formula, space group, case, theory, remark, result
Hf2CoSi2, C2/m, "Bi substitutional on Si (next to 3 Co, 5 Hf and 1 Si), site fraction 1/12", HSE, -, D(E) averaged from about 0.4 eV below to about 0.4 eV above EF 0.386 states/eV per atom
LaIrAl2, R3m, -, r²SCAN, -, D(E) averaged from about 0.4 eV below to about 0.4 eV above EF 0.640 states/eV per atom
Ca3Ga4Al2, C2/m, "neutral Al-on-Ca antisite (12-fold site), 27-atom cell", r²SCAN, -, D(E) averaged from about 0.4 eV below to about 0.4 eV above EF 0.364 states/eV per atom
Ba2TiTaO6, Fm-3m, "neutral missing Ba atom, 40-atom host supercell", r²SCAN+SOC, -, D(E) averaged from about 0.4 eV below to about 0.4 eV above EF 0.197 states/eV per atom
Ca8As5Se, I-4, -, DFT-LDA, -, D(E) averaged from about 0.4 eV below to about 0.4 eV above EF 0.498 states/eV per atom
Zr3TiWSi3, P-6c2, "Hf substitutional on Zr, site fraction 1/12", DFT-LDA, -, D(E) averaged from about 0.4 eV below to about 0.4 eV above EF 0.619 states/eV per atom
Zr4IrRh2Co, Pm, -, HSEsol, -, D(E) averaged from about 0.4 eV below to about 0.4 eV above EF 0.451 states/eV per atom
Nb3N2, R-3c, "neutral missing Nb atom, 40-atom host supercell", optB88-vdW, -, D(E) averaged from about 0.4 eV below to about 0.4 eV above EF 0.401 states/eV per atom
LaRhAsO, P4/nmm, "neutral missing Rh atom, 32-atom host supercell", optB88-vdW, -, D(E) averaged from about 0.4 eV below to about 0.4 eV above EF 0.391 states/eV per atom
YbRh2Si2 (YRS), I4/mmm, "neutral missing Si atom, 25-atom host supercell", GGA-PBEsol, doubtful, D(E) averaged from about 0.4 eV below to about 0.4 eV above EF 2.710 states/eV per atom
Y2SiS, I41/amd, "neutral missing S atom, 32-atom host supercell", HSE, -, D(E) averaged from about 0.4 eV below to about 0.4 eV above EF 0.213 states/eV per atom
TiVRuSn, F-43m, "Mn substitutional on Ru, site fraction 1/8", r²SCAN, -, D(E) averaged from about 0.4 eV below to about 0.4 eV above EF 0.297 states/eV per atom; spin polarization ratio near the Fermi energy 40.35 %; net μ_spin per cell 23 Bohr magnetons; max. atomic spin moment ms 2.361 Bohr magnetons
Co4Al13, Pnnm, "Hg substitutional on Al (site 8 of 15), site fraction 1/78", HSE, -, D(E) averaged from about 0.4 eV below to about 0.4 eV above EF 0.228 states/eV per atom
9R-barium ruthenate, R-3m, "Rb substitutional on Ba (site 1 of 2), doped with 16.7% rubidium", r²SCAN, -, D(E) averaged from about 0.4 eV below to about 0.4 eV above EF 0.551 states/eV per atom
V2Ru3Ir3, Pm, "neutral missing Ir atom (site 2 of 3), 32-atom host supercell", BEEF-vdW, -, D(E) averaged from about 0.4 eV below to about 0.4 eV above EF 0.991 states/eV per atom
Sr2Ag5Al3, C222, "Li substitutional on Ag (site 4 of 4), site fraction 1/15", mBEEF, -, D(E) averaged from about 0.4 eV below to about 0.4 eV above EF 0.320 states/eV per atom
V2NbTa2C5, R3m, "neutral Nb on the Ta site (site 2 of 2), 40-atom host supercell", SCAN+rVV10, -, D(E) averaged from about 0.4 eV below to about 0.4 eV above EF 0.429 states/eV per atom
CoPd5As, P4/mmm, "neutral As self-interstitial, 28-atom host supercell", GGA-PBEsol, -, D(E) averaged from about 0.4 eV below to about 0.4 eV above EF 0.768 states/eV per atom; spin polarization ratio near the Fermi energy -10.07 %; net μ_spin per cell 1.592 Bohr magnetons; max. atomic spin moment ms 2.191 Bohr magnetons
Nb2MoVS8, Pmm2, -, r²SCAN, -, D(E) averaged from about 0.4 eV below to about 0.4 eV above EF 0.360 states/eV per atom; spin polarization ratio near the Fermi energy -19.60 %; max. atomic spin moment ms 1.293 Bohr magnetons
MnB2 (manganese diboride), P6/mmm, "neutral Mn on the B site, 24-atom host supercell", r²SCAN, -, D(E) averaged from about 0.4 eV below to about 0.4 eV above EF 0.291 states/eV per atom; spin polarization ratio near the Fermi energy -2.16 %; net μ_spin per cell 4.082 Bohr magnetons; max. atomic spin moment ms 2.656 Bohr magnetons
Sr2Rh3Pt, R-3m, "neutral Rh vacancy, 24-atom cell", OFR2, -, D(E) averaged from about 0.4 eV below to about 0.4 eV above EF 0.823 states/eV per atom
NiZn2O4, Imma, -, DFT-LDA, -, D(E) averaged from about 0.4 eV below to about 0.4 eV above EF 0.375 states/eV per atom
Pd2Ag7, P-31m, "In substitutional on Ag (next to 10 Ag and 2 Pd), site fraction 1/21", r²SCAN+D3(BJ)-ATM+SOC, doubtful, D(E) averaged from about 0.4 eV below to about 0.4 eV above EF 0.370 states/eV per atom
CuCo2Sn2, Pmma, "Al substitutional on Sn (6-fold site), doped with 12.5% aluminum", TM, -, D(E) averaged from about 0.4 eV below to about 0.4 eV above EF 0.647 states/eV per atom; spin polarization ratio near the Fermi energy -9.67 %; net μ_spin per cell 2.998 Bohr magnetons; max. atomic spin moment ms 0.560 Bohr magnetons